formula	system	method	remark	result
F-terminated Si(111) with one F per top-layer Si atom	etch step (*Si)SiF3 + HF(g) → *SiH + SiF4(g) (HF breaking the last Si-Si back bond; once the site has reacted with 2 F2), 1.15 nm² cell	r²SCAN+rVV10	an adsorbed atom starts beneath the surface	change in zero-point energy from the adsorbed state to the transition state -0.11 eV; zero-point correction to the apparent activation barrier, measured from the separated reactants -0.04 eV; ZPE correction to the adsorption energy before reaction 0.07 eV; ΔE_ZPE for the reaction, from isolated reactants to isolated products 0.02 eV
OH-covered amorphous SiO2 (4.1 nm⁻²)	etch step (*O)SiF3 + HF(g) + H2O(g) → *OH + H2O(g) + SiF4(g) (HF breaking the last Si-O back bond, with H2O as the proton's relay; once the site has reacted with 2 HF), at a site where one Si atom starts bonded to F at 1.57, F at 1.57, F at 1.57, O at 1.59 Å, 1.45 nm² cell	r²SCAN+rVV10	one patch of a glass that a learned potential made; one site of one small amorphous model; the surface is metastable, as it has a lower form	change in zero-point energy from the adsorbed state to the transition state 0.00 eV; zero-point correction to the apparent activation barrier, measured from the separated reactants 0.18 eV; ΔZPE of co-adsorption of both reactants, pre-reaction 0.18 eV; ΔE_ZPE for the reaction, from isolated reactants to isolated products 0.06 eV